Calculated properties

Within r²SCAN+D3(BJ)-ATM, Si<sub>4</sub>C<sub>3</sub>Ge (Pm) (biaxially strained by -2% in the (001) plane) is found to have a density of states N(E) averaged over approximately E<sub>F</sub> ± 0.2 eV of 0.109 states/eV per atom. Heusler MnCo<sub>2</sub>Sb was studied in DFT-PBEsol, where its net magnetization equals 1.5 μ_B/atom. Within DFT-r2SCAN, WZrS<sub>4</sub> (P-6m2) (remark: doubtful: the k-mesh, or the interpolation on it, may be too coarse) is found to have a density of states N(E) averaged over approximately E<sub>F</sub> ± 0.2 eV of 0.159 states/eV per atom. Within SevenNet-0 (machine-learned potential), elpasolite Cs<sub>2</sub>LiLaCl<sub>6</sub> is found to have a V/N of 32 A^3/atom. Within DFT-PBE, Al<sub>5</sub>P<sub>2</sub>As<sub>2</sub>Sb (R3m) is found to have a V/N of 24 A^3/atom. A sheet of AgBP2S6 (-1.5% biaxial strain in its plane) was studied in DFT-PBE, where its E<sub>vac</sub> − E<sub>VBM</sub> equals 5.7 eV. HgZnTe<sub>2</sub> (R3m) was studied in MACE-MPA-0 (machine-learned potential), where its V/N equals 33 A^3/atom. An ultrathin sheet of InSbTe<sub>3</sub> (under an in-plane biaxial strain of +1%) was studied in DFT-PBE (remark: doubtful), where its CBM depth below vacuum equals 4.5 eV. Within DFT-PBE, Fe3Co2Mn (Cmmm) is found to have a density of states N(E) averaged over approximately E<sub>F</sub> ± 0.2 eV of 0.760 states/eV per atom, a spin polarisation near the Fermi level of 27.16 % and a largest local spin magnetic moment μ<sub>spin</sub> of 2.662 μB. Ga<sub>2</sub>AlP<sub>3</sub> (I-4m2) was studied in GFN1-xTB (tight binding), where its bulk modulus equals 69 GPa. Within DFT-r2SCAN, Co<sub>3</sub>Ni<sub>2</sub>Si<sub>10</sub> (C2/m) (sheared by +2.25% between the [100] and [010] axes) is found to have a density of states N(E) averaged over approximately E<sub>F</sub> ± 0.4 eV of 0.195 states/eV per atom, a strain-induced change in total energy of 1.137 meV atom⁻¹ and a τ<sub>shear</sub> of 1.253 GPa. Within DFT-PBE, Pd2InAl3 (Fmm2) (+2% biaxial strain in the (100) plane) is found to have a density of states N(E) averaged over approximately E<sub>F</sub> ± 0.2 eV of 0.403 states/eV per atom. PrMnSb (Pnma) was studied in DFT-PBE (remark: 4f levels left out), where its computed k-mesh bandgap (can be wider than the actual bandgap, values under 0.1 eV given as 0) equals 0.00 eV. Ni<sub>4</sub>CuIn<sub>5</sub> (P4/m) was studied in TPSS, where its E<sub>form</sub> equals -0.1 eV/atom. Within MACE-MPA-0 (machine-learned potential), La<sub>3</sub>Pd<sub>3</sub>As<sub>4</sub> (I-43d) is found to have an E<sub>form</sub> of -1.1 eV/atom. ZnHg<sub>2</sub>STe<sub>2</sub> (P3m1) was studied in MACE-MPA-0 (machine-learned potential), where its lowest q = 0 optical phonon frequency ν<sub>opt</sub> (minus sign if imaginary) equals 21.09 cm-1. Within MACE-MPA-0 (machine-learned potential), YSc<sub>2</sub>Al<sub>2</sub>N<sub>5</sub> (R-3m) is found to have a lowest q = 0 optical phonon frequency ν<sub>opt</sub> (minus sign if imaginary) of 95.96 cm-1. LiInSe<sub>2</sub> (P3m1) was studied in DFT-HSE06, where its computed minimum direct energy gap equals 0.903 eV. When LiInSe2 (Pna21) is measured, the band gap is 2.86 eV. CdZn<sub>4</sub>O<sub>5</sub> (Imm2) was studied in DFT-PBE, where its E<sub>form</sub> equals -1.5 eV/atom. RbCrTa<sub>2</sub>O<sub>7</sub> (Pmc2<sub>1</sub>) was studied in DFT-r2SCAN, where its net magnetization equals 0.3 μ_B/atom. 4H-Ag (P6<sub>3</sub>/mmc) was studied in DFT-PBE, where its bulk modulus equals 93 GPa. As measured, Ag (Fm-3m) has a bulk modulus of 103.6 GPa (single crystal, from (C11+2C12)/3, ultrasonic). CsCl-type CoSi (Pm-3m) (+3.6% biaxial strain in the (111) plane) was studied in DFT (LDA), where its V/N equals 11 A^3/atom. Sb2TiAlO6 (Pmm2, No. 25) was studied in HSEsol, where its largest local spin magnetic moment μ<sub>spin</sub> equals 0.797 μB. B1 BaSe was studied in GW (G₀W₀@LDA), where its computed minimum direct energy gap equals 3.245 eV. Measurements on it find a smallest direct gap of 3.66 eV (NaCl type, single crystal, 2 K, direct gap at X point). hcp La (P6<sub>3</sub>/mmc) was studied in PET-OMat-S (machine-learned potential), where its bulk modulus equals 22 GPa. In the lab, La (dhcp, P63/mmc) shows a bulk modulus of 27.9 GPa (300 K). Within DFT-r2SCAN, HfNb<sub>2</sub>CN<sub>2</sub> (P3m1) is found to have an E<sub>form</sub> of -1.3 eV/atom. Within DFT-r2SCAN, CuY<sub>3</sub>S<sub>3</sub>TeSe (P-6) is found to have a computed band gap of 1.8 eV. Ga<sub>2</sub>SeS (P-6m2) was studied in PBE+D3(BJ), where its lattice constant a equals 3.680 Å, its cell parameter along the c axis equals 15.67 Å, its mass density equals 4.526 g/cm3, its average nearest-neighbor distance equals 2.406 Å, its min. Se–1NN distance equals 2.450 Å and its distance from selenium to the furthest atom in its first coordination sphere equals 2.450 Å. Within PBE+D3(BJ), SbBr<sub>3</sub> (C2/m) (uniaxially strained by -2.4% along [100]) is found to have a lattice constant a of 6.812 Å, a unit-cell parameter b of 12.21 Å, a cell parameter along the c axis of 6.811 Å, a mass density of 4.483 g/cm3, an average nearest-neighbor distance of 2.822 Å and a min. Sb–1NN distance of 2.818 Å. In the lab, unstrained SbBr3 (phase not stated) shows a density of 4.35 g/cm³ (298 K). Na<sub>4</sub>Ni<sub>3</sub>ZnF<sub>12</sub> (Im-3m) was studied in PBE+U, where its net magnetization equals 0.1 μ_B/atom. Within PET-OMAD-S (machine-learned potential), alpha-cristobalite SiO<sub>2</sub> is found to have a bulk modulus of 12 GPa. Experiment gives it a bulk modulus of 16.4 GPa (α-cristobalite, 298 K, adiabatic, Voigt-Reuss-Hill average). ZnGeN<sub>2</sub> (R3m) was studied in DFT (LDA), where its Voigt–Reuss–Hill shear modulus equals 79.79 GPa, its modulus of elasticity (Hill average) equals 207.3 GPa, its elastic stiffness c11 equals 296.4 GPa, its elastic stiffness c12 equals 126.1 GPa, its elastic stiffness c13 equals 89.58 GPa and its elastic stiffness c33 equals 342.7 GPa.